Simulation summary

Mo2 S1 Se1 Te2 (Pm)
functional: MS-B86bl
N(E) within ~0.2 eV of EF: 0.238 states/eV per atom

CaLa2Se3 (P-3m1)
functional: DFT-r2SCAN
N(E) within ~0.2 eV of EF: 0.434 states/eV per atom
direction-averaged ωp: 3.099 eV
intraband plasma energy for polarisation parallel to the basal plane: 3.652 eV
intraband plasma energy for polarisation parallel to the c axis: 1.461 eV
(ρλ)_avg over directions: 27.00 10⁻¹⁶ Ω m²
product of resistivity and electron mean free path in the ab plane: 19.85 10⁻¹⁶ Ω m²

V6C3N (R3)
functional: DFT-PBEsol
N(E) within ~0.2 eV of EF: 0.663 states/eV per atom
Voigt–Reuss–Hill shear modulus: 134.7 GPa
VRH Young's modulus: 349.0 GPa
elastic stiffness constant C11: 457.1 GPa
elastic stiffness constant C12: 196.5 GPa
elastic stiffness constant C13: 200.5 GPa

B2 Cu1 Fe1 (Imm2)
functional: OFR2
N(E) within ~0.2 eV of EF: 0.469 states/eV per atom
⟨vF⟩: 3.639 10⁵ m/s

Cu1 Ni1 Si4 (R-3m)
functional: DFT-HSE06
N(E) within ~0.2 eV of EF: 0.246 states/eV per atom
Voigt–Reuss–Hill shear modulus: 20.75 GPa
VRH Young's modulus: 59.23 GPa
elastic stiffness constant C11: 182.0 GPa
elastic stiffness constant C12: 102.8 GPa
elastic stiffness constant C13: 124.5 GPa

Ba5In (P4/mmm), +2.4% biaxial strain in the (100) plane, other dimensions held
functional: TASK
N(E) within ~0.2 eV of EF: 1.113 states/eV per atom

Ti4CuGa (I422)
functional: TPSS
N(E) within ~0.2 eV of EF: 1.338 states/eV per atom

Ga1 Hf1 Ir1 Mg1 (F-43m)
functional: DFT-HSE06
N(E) within ~0.2 eV of EF: 0.318 states/eV per atom
⟨vF⟩: 5.371 10⁵ m/s
Voigt–Reuss–Hill shear modulus: 45.85 GPa
VRH Young's modulus: 124.2 GPa
elastic stiffness constant C11: 167.1 GPa
elastic stiffness constant C12: 130.3 GPa

Cu3 W2 Zn1 (P4/mmm), constrained to the W2Ir3Zn lattice
functional: MS2
N(E) within ~0.2 eV of EF: 0.414 states/eV per atom

La1 Mg2 Zn2 (I4/mmm), (110) biaxial strain, ε = -1%
functional: HISS+SOC
N(E) within ~0.2 eV of EF: 0.605 states/eV per atom
E_strain: 1.677 meV per atom
average of the two in-plane principal stresses (tension taken as positive): -1.177 GPa

PtAg3 (P4/mmm)
functional: DFT-PBEsol
N(E) within ~0.2 eV of EF: 0.391 states/eV per atom
⟨vF⟩: 7.982 10⁵ m/s
Voigt–Reuss–Hill shear modulus: 43.46 GPa
VRH Young's modulus: 118.9 GPa
elastic stiffness constant C11: 233.6 GPa
elastic stiffness constant C12: 92.45 GPa

Pt1 Rh1 Ti1 Zn1 (I-4m2), constrained to the TiPtNiZn lattice
functional: DFT (LDA)
N(E) within ~0.2 eV of EF: 0.408 states/eV per atom
⟨vF⟩: 5.731 10⁵ m/s

CoPtSe4 (P2/m), +1.5% uniaxial strain along [010]
functional: DFT-PBEsol
N(E) within ~0.2 eV of EF: 0.341 states/eV per atom

Pd4 Si1 (Cmmm)
functional: DFT-PBEsol
N(E) within ~0.2 eV of EF: 0.428 states/eV per atom
Voigt–Reuss–Hill shear modulus: 61.27 GPa
VRH Young's modulus: 165.8 GPa
Hill-averaged Poisson ratio: 0.353
polycrystalline longitudinal elastic wave velocity vl: 5.156 km s⁻¹
vt (polycrystal): 2.458 km s⁻¹
lab value: Pd4 Si1 (amorphous): shear modulus = 35.5 GPa (293 K), Young's modulus = 88 GPa, Poisson's ratio = 0.4

At3 Tl2 (I41/amd)
functional: vdW-DF-cx
remark: doubtful: the k-mesh, or the interpolation on it, may be too coarse
N(E) within ~0.2 eV of EF: 0.124 states/eV per atom

Bi1 La2 O2 (I4/mmm), (001) biaxial strain, ε = +1.6%
functional: DFT-r2SCAN
N(E) within ~0.2 eV of EF: 0.161 states/eV per atom
E_strain: 5.189 meV per atom
average of the two in-plane principal stresses (tension taken as positive): 2.123 GPa

Fe1 Hf1 Ru1 Sc1 (F-43m)
functional: rSCAN
N(E) within ~0.2 eV of EF: 0.671 states/eV per atom
⟨vF⟩: 4.555 10⁵ m/s

Cu1 Fe1 N1 (P4/nmm)
functional: DFT-PBEsol
N(E) within ~0.2 eV of EF: 0.778 states/eV per atom
near-EF spin polarization: -47.72 %
Voigt–Reuss–Hill shear modulus: 61.22 GPa
VRH Young's modulus: 167.2 GPa
elastic stiffness constant C11: 351.0 GPa
elastic stiffness constant C12: 207.2 GPa

Ru2 Ta1 Zr1 (Fm-3m)
functional: DFT-HSE06
N(E) within ~0.2 eV of EF: 0.527 states/eV per atom
⟨vF⟩: 4.882 10⁵ m/s
Voigt–Reuss–Hill shear modulus: 79.12 GPa
VRH Young's modulus: 213.6 GPa
elastic stiffness constant C11: 333.3 GPa
elastic stiffness constant C12: 189.0 GPa

Si2 V1 W1 (P-6m2)
functional: DFT (LDA)
N(E) within ~0.2 eV of EF: 0.586 states/eV per atom
⟨vF⟩: 3.738 10⁵ m/s

Al2 Mo5 Rh1 (P-4m2)
functional: DFT-HSE06
N(E) within ~0.2 eV of EF: 0.557 states/eV per atom

C1 N1 Ta2 V2 (Imm2)
functional: DFT-r2SCAN
N(E) within ~0.2 eV of EF: 0.795 states/eV per atom
direction-averaged ωp: 3.099 eV
(ρλ)_avg over directions: 12.59 10⁻¹⁶ Ω m²

V4NiPd (Cmmm), +3% biaxial strain in the (001) plane
functional: DFT (LDA)
N(E) within ~0.2 eV of EF: 1.131 states/eV per atom

hcp Ag (P63/mmc), +2% biaxial strain in the (11-20) plane
functional: DFT (LDA)
N(E) within ~0.2 eV of EF: 0.272 states/eV per atom
⟨vF⟩: 13.79 10⁵ m/s
E_strain: 8.401 meV per atom
average of the two in-plane principal stresses (tension taken as positive): 4.259 GPa

MnFePd (I4mm)
functional: DFT-r2SCAN
remark: not the ground state
N(E) within ~0.2 eV of EF: 0.293 states/eV per atom
⟨vF⟩: 6.586 10⁵ m/s
near-EF spin polarization: -15.67 %
highest spin magnetic moment among all atomic sites: 3.801 Bohr magnetons

Cr1 Ge1 Sr1 (P4/nmm)
functional: AM05
remark: not the ground state
N(E) within ~0.2 eV of EF: 0.695 states/eV per atom
near-EF spin polarization: 3.19 %
highest spin magnetic moment among all atomic sites: 2.684 Bohr magnetons

Co4 Pd1 Pt1 (P2/m), constrained to the MnCo4Pd lattice
functional: HSEsol
remark: doubtful: a control may not isolate what it is meant to, or may not be quite as described
N(E) within ~0.2 eV of EF: 0.388 states/eV per atom
near-EF spin polarization: -38.56 %
highest spin magnetic moment among all atomic sites: 2.250 Bohr magnetons

C2 Ga2 Ta1 V3 (P3m1)
functional: DFT-PBEsol
N(E) within ~0.2 eV of EF: 0.547 states/eV per atom
Voigt–Reuss–Hill shear modulus: 129.2 GPa
VRH Young's modulus: 316.9 GPa
elastic stiffness constant C11: 354.3 GPa
elastic stiffness constant C12: 90.67 GPa
elastic stiffness constant C13: 133.0 GPa

MgZrIrCo (F-43m), +3% biaxial strain in the (110) plane
functional: WC
N(E) within ~0.2 eV of EF: 0.378 states/eV per atom
⟨vF⟩: 3.283 10⁵ m/s

Mo1 Nb2 Rh1 (Fm-3m)
functional: DFT-HSE06
N(E) within ~0.2 eV of EF: 0.841 states/eV per atom
⟨vF⟩: 3.915 10⁵ m/s

Al5 Co1 Ru4 (P4/mmm)
functional: r²SCAN+rVV10
N(E) within ~0.2 eV of EF: 0.651 states/eV per atom

FePd (iron palladium) (I41/amd), (001) biaxial strain, ε = +0.5%
functional: OFR2
N(E) within ~0.2 eV of EF: 0.927 states/eV per atom
⟨vF⟩: 3.077 10⁵ m/s
near-EF spin polarization: -71.30 %
highest spin magnetic moment among all atomic sites: 2.992 Bohr magnetons
E_strain: 0.345 meV per atom
average of the two in-plane principal stresses (tension taken as positive): 1.109 GPa
lab value: unstrained FePd (CuAuI type, P4/mmm): ordered moment = 2.85 μB (for Fe)